Calculated properties

Task: estimate the r²SCAN result for In<sub>3</sub>NpF<sub>7</sub> (Cm, monoclinic).
Answer: net magnetization 0.15 T

Q: What does r²SCAN give for Cs<sub>3</sub>Rb<sub>4</sub>AgF<sub>8</sub> (C2/m, monoclinic)?
A: The cell volume per atom is 23.3 Å^3/atom.

Task: estimate the r²SCAN result for CaAu<sub>2</sub>Ga<sub>2</sub> (I4/mmm, tetragonal).
Answer: L* (CIELAB colour) 89, a* -2, CIE b* 8 and C*<sub>ab</sub> 8

Q: What does r²SCAN give for LiCrAsO (Pmma, orthorhombic)?
A: The plasma frequency ω<sub>p</sub> is 1.02 eV, the r.m.s. Fermi speed is 3.09 ×10⁵ m/s, the ρλ is 180 ×10⁻¹⁶ Ω m², the smallest principal plasma frequency is 0.60 eV, the plasma frequency along the direction where it is highest is 1.41 eV and the ρλ along the most favorable axis is 111 ×10⁻¹⁶ Ω m².